Within MS2, a tetragonal Cd$_{2}$OS(110) slab in I-42d, no. 122 (7.7 Å film) (remark: doubtful: it includes the strain energy of another functional's geometry) is found to have a surface energy γ of 0.6 J/m2.